NaCl-type thulium nitride by DFT-r2SCAN => isochoric specific heat at 298 K 0.226 J/(g K)
triclinic CrSiF<sub>6</sub> (P-1, no. 2) by r²SCAN+U => isochoric specific heat at 298 K 0.774 J/(g K)
monoclinic Ca<sub>5</sub>MgSe<sub>6</sub> (C2/m, no. 12) by r²SCAN+rVV10 => isochoric specific heat at 298 K 0.407 J/(g K)
Hf2Se3S (Pmn21) by r²SCAN+rVV10 => isochoric specific heat at 298 K 0.226 J/(g K)
orthorhombic barium cuprate (Cmcm, no. 63) by DFT-r2SCAN => isochoric specific heat at 298 K 0.368 J/(g K)
glaserite tripotassium sodium disulfate by DFT-r2SCAN => isochoric specific heat at 298 K 0.753 J/(g K)
monoclinic platinum(IV) sulfate (C2/m, no. 12) by r²SCAN+rVV10 => isochoric specific heat at 298 K 0.442 J/(g K)
tetragonal LaBiO<sub>2</sub>Te (I4mm, no. 107) by DFT-r2SCAN => isochoric specific heat at 298 K 0.222 J/(g K)
rhombohedral Rb<sub>4</sub>CaBr<sub>6</sub> (R-3c, no. 167) by r²SCAN+rVV10 => isochoric specific heat at 298 K 0.313 J/(g K)
rhombohedral ytterbium oxychloride (R-3m, no. 166) by r²SCAN+rVV10 => isochoric specific heat at 298 K 0.287 J/(g K)
monoclinic Y(SeO<sub>3</sub>)F (P2<sub>1</sub>/c, no. 14) by DFT-r2SCAN => isochoric specific heat at 298 K 0.500 J/(g K)
Sr4GeN4 (C2/c) by DFT-r2SCAN => isochoric specific heat at 298 K 0.397 J/(g K)
trigonal ytterbium(II) iodide (P-3m1, no. 164) by r²SCAN+rVV10 => isochoric specific heat at 298 K 0.173 J/(g K)
monoclinic Ag<sub>2</sub>TeO<sub>5</sub> (Cc, no. 9) by DFT-r2SCAN => isochoric specific heat at 298 K 0.369 J/(g K)
orthorhombic CaFeGaO<sub>4</sub> (Cmcm, no. 63) by r²SCAN+U => isochoric specific heat at 298 K 0.583 J/(g K)
GaAlN2 (Pmc21) by DFT-r2SCAN => isochoric specific heat at 298 K 0.519 J/(g K)